Computed values

DFT-HSE06 predicts that CsLaZnTe₃ (Cmcm) has a theoretical energy gap of 2.27 eV. Experiment gives CsLaZnTe3 (Cmcm) a band gap of 2.12 eV (orthorhombic, approximate).
Our DFT code (LDA, charged gate) gives Br|Ge2|H at −0.45% strain with 19.35×10¹² holes per cm² an energy-gap Stark shift of 28 meV and a capacitance-equivalent thickness (CET) of 1.38 nm.
vdW-DF3-opt2 predicts that La₂TeBr₂ (P3̄m1) has a V/N of 33.7 A^3/atom.
r2SCAN+U gives Na₃FeO₄ (I4̄2m) a V/N of 14.6 A^3/atom.
r2SCAN+rVV10 predicts that delafossite CuGaO2 (R-3m) has a crystallographic density D_x of 6.36 g/cm³, an energy relative to competing phases of -13 meV/atom and a cohesive energy per atom of 4.77 eV per atom. In the lab, it shows a density of 6.034 g/cm³ (X-ray).
DFT-r2SCAN predicts that antiperovskite Sc₃InN has a ΔH_f of -1.27 eV per atom.
DFT-r2SCAN predicts that Ba₂AgGe (Amm2) (remark: the magnetic order is undecided) has a largest local moment of 0.07 Bohr magnetons, a magnetization of 0.05 T, an absolute spin polarisation at the Fermi level of 11 % and an energy by which FM order is favored over the best competing order of 2 meV per magnetic atom.
r2SCAN+rVV10 predicts that a (0001) slab of ZnGaAsI (P6₃/mmc) has an ionization potential (semilocal DFT) of 4.01 eV and an electron affinity (semilocal DFT) of 2.95 eV.
Quantum ESPRESSO (PBE) gives 2H-C (thickness 9 µm, doping 2E15 cm⁻³) a breakdown voltage of 2490 V, a maximum electric field at breakdown of 3.05 MV/cm, a field for an electron ionization rate of 10⁴ cm⁻¹ of 7.32 MV/cm and a drift velocity of electrons at the breakdown electric field of 1.52 10⁷ cm/s.
HSE06+D3 predicts that zinc-blende AlAs (F4̄3m) has a ΔH_f of -0.55 eV per atom. Experiment gives it a formation enthalpy of -0.6027 eV/atom (298.15 K).
r2SCAN+U ΔSCF predicts that KCaP (Pnma) has a Stokes shift ΔS of Eu²⁺ of 0.30 eV.
DFT-r2SCAN predicts that LaYO₂Br₂ (P4mm) has an electronic contribution to the dielectric constant from r2SCAN of 3.95.
r2SCAN+rVV10 predicts that BaSrPtAl (P3m1) has a crystallographic density D_x of 5.10 g/cm³, an energy relative to competing phases of 76 meV/atom, a cohesive energy per atom of 4.13 eV per atom and a total DOS at the Fermi energy of 1.07 per eV per atom.
DFT-PBE gives YRu₂Si₂ (I4/mmm) a ΔH_f of -0.90 eV per atom.
r2SCAN+rVV10 gives Y3Co2 (Pnnm) a ΔH_f of -0.02 eV per atom.
DFT-r2SCAN gives Na₂SnSe₂ (Pnma) a total magnetic moment per atom of 0.00 μB/atom.